Calculations on one Ru atom on suspended single-layer 1H-WS2 containing one W vacancy (adsorbed state, relaxed) with r2SCAN+rVV10 (remark: this method missed its lab check) yield a distance of the atom from the monolayer mid-plane of 2.36 Å.
With r2SCAN+rVV10, we obtain for one Pt atom on free-standing monolayer 1H-MoSe2 with two Se vacancies, one in each face and as close as they can be (where it lands) (remark: this method missed its lab check) a distance of the atom from the monolayer mid-plane of 1.97 Å.
Calculations on one Co atom on free-standing graphene with a single C vacancy, at 6% biaxial tension (where it lands) with r2SCAN+rVV10 (remark: this method missed its lab check) yield a distance of the atom from the monolayer mid-plane of 0.70 Å.
With r2SCAN+rVV10, we obtain for one Ir atom on free-standing pristine monolayer 1H-MoS2, at 4% biaxial tension (at the transition state for passing through) a distance of the atom from the monolayer mid-plane of 1.08 Å, a Bader charge on the Ir atom of 0.09 e, a Hirshfeld magnetic moment of Ir of 0.03 μ_B, a total spin moment M_tot of 1 μ_B, a d_min(Ir–Mo) of 2.24 Å and a d_min(Ir–S) of 2.30 Å.